DFT results

DFT-LDA gives Al8RbY [C2/m, no. 12] a mean distance from the Rb site to its 22 nearest neighbours of 3.679 Å.